C12H28N6NiS2 (space group P-1, triclinic)
functional: r2SCAN+rVV10
magnitude of CQ(S): 35.8 MHz
highest S NQR frequency: 17.9 MHz

Zr4InC2 (zirconium indium carbide) (space group R-3m, rhombohedral)
functional: r2SCAN
reflectivity (450 nm): 44 %
reflectivity (550 nm): 45 %
reflectivity (633 nm): 51 %
reflectivity (650 nm): 52 %

LaNiGe3 (lanthanum nickel germanide) (space group I4mm, tetragonal)
functional: r2SCAN
C11: 162 GPa
C12: 74.5 GPa
C13: 62.3 GPa
C33: 167 GPa
C44: 54.3 GPa
C66: 55.9 GPa

YMg2Au8 (space group C2/m)
functional: r2SCAN
B0: 113 GPa

SnHBr3 (space group P21/c, monoclinic)
functional: r2SCAN+rVV10
cell volume per atom: 28.8 Å^3/atom

Ca3Ni2In5 (space group P4/mbm)
functional: r2SCAN
ħω_p: 3.72 eV
RMS Fermi velocity: 4.96 ×10⁵ m/s
electrical resistivity times electron MFP: 20.0 ×10⁻¹⁶ Ω m²
lowest free-carrier plasma energy: 3.18 eV
maximum Drude plasma frequency: 4.62 eV
ρλ product along the best axis: 12.0 ×10⁻¹⁶ Ω m²

Al2SnTe (aluminum tin telluride) (space group I-42d, tetragonal)
functional: r2SCAN+rVV10
energy above hull (E_hull): 82 meV per atom
E_coh: 3.50 eV per atom
calculated density: 4.15 g/cc
formation energy with SOC: -0.135 eV per atom

C2H4N12 (space group P21/c, monoclinic)
functional: r2SCAN+rVV10 shifted to the HSE06 gap
real part of the refractive index at 589 nm with the electric field 13° off the a axis: 1.75
RI at 589 nm (19° from the c axis): 1.99
refractive index along the b axis at 589 nm: 2.19